Calculated properties

- nickel zirconium telluride Ni2ZrTe3 (C2/m): r2SCAN magnitude of the Ni spin magnetic moment with spin-orbit coupling 0.51 Bohr magnetons
- yttrium germanide Y3Ge5 (P-62c): r2SCAN elastic stiffness constant C11 148 GPa, elastic stiffness constant C12 41.9 GPa, elastic stiffness constant C13 50.1 GPa, elastic stiffness constant C33 157 GPa, elastic stiffness constant C44 64.4 GPa
- strontium nickel gallium germanide Sr2Ni4Ga3Ge (P-4m2): r2SCAN average Sr Bader charge 1.36 e, average Ni Bader charge -0.53 e, average Ga Bader charge -0.09 e, average Ge Bader charge -0.33 e
- Zr2NiPd intermetallic (Amm2): r2SCAN mean imaginary dielectric constant ε₂ due to interband transitions at wavelengths of 800 to 2500 nm 44
- Ag2MnGeS4 (I-4): r2SCAN shifted to the HSE06 gap calculated energy difference ΔE (absorption onset minus band gap) 0.03 eV, photon energy hν at the 10 per micron onset of direct absorption 2.87 eV, absorption coefficient at 589 nm from direct transitions 0.00 per μm, ideal solar cell efficiency for a 0.5 μm thick absorber with direct absorption only 15.2 %
- Ta8Nb3 intermetallic (C2/m): r2SCAN elastic stiffness constant C11 276 GPa, elastic stiffness constant C12 156 GPa, elastic stiffness constant C13 154 GPa, elastic stiffness constant C22 272 GPa, elastic stiffness constant C23 159 GPa, elastic stiffness constant C33 272 GPa
- Ba2AgIn2 intermetallic (C2/m): r2SCAN intensity reflection coefficient at 450 nm 56 %, intensity reflection coefficient at 550 nm 55 %, intensity reflection coefficient at 633 nm 55 %, intensity reflection coefficient at 650 nm 54 %
- LiMo6S8 (R-3): r2SCAN ⟨V_Bader⟩(Li) 4.4 Å3, ⟨V_Bader⟩(Mo) 13.1 Å3, ⟨V_Bader⟩(S) 23.8 Å3
- Y2NiIrIn4 intermetallic (Amm2): r2SCAN density of states at the Fermi energy 0.55 per eV per atom
- C40 VSi2 (P6222): r2SCAN Js 0.060 T, spin polarization at EF 16 %
- U5O12Cl (Pmma): r2SCAN+U 3p orbital population per Cl atom (occupied states) 5.3, occupied Cl 3p band center relative to the valence band maximum -2.95 eV
- Cs3Sc2Br9 (P63/mmc): r2SCAN+rVV10 ⟨V_Bader⟩(Cs) 38.1 Å3, ⟨V_Bader⟩(Sc) 10.3 Å3, ⟨V_Bader⟩(Br) 38.0 Å3